formula	symmetry	system	functional	N(E) within ~0.2 eV of E_F [states/eV per atom]
Sc4Te4Se	C2/m	(110) surface, 15.1 Å film	LDA	0.546
Ti4WCo3	P4/mmm	(110) surface, 4.3 Å film	r2SCAN	0.871